Computed values

formula & case & theory & remark & Ti 2p3/2 core-level shift with respect to the substrate line [eV] \\
\hline
bare TiN(100) & surface Ti atom (bonded to 5 N, and to Si of the adsorbate; 0.1 Å below the adsorbate-free surface's top heavy atom) beside reacted SiBr4 (split into Br3Si (on Ti) and Br (on Ti)), coverage 0.86 per nm² & RPBE ΔSCF on r2SCAN+rVV10 geometries & its lab check passed, but had no case like this; other products may be lower & 0.02 \\